Calculated properties

| crystal | system | method | remark | C_Q (e²qQ/h) of ¹¹⁵In [MHz] | electric field gradient asymmetry parameter |
|---|---|---|---|---|---|
| amorphous InGaZnO4 of low density (5.53 g/cm³) | In atom (bonded to 6 O; 3.94 Å from the defect) at an O vacancy (charge 0; the missing O was bonded to 4 In; nearest metals In at 2.0 Å, In at 2.1 Å, In at 2.5 Å, In at 2.5 Å and Ga at 3.5 Å) | DFT-r2SCAN | such values missed their lab check, which had only other elements; a learned potential made the glass | 149 | 0.43 |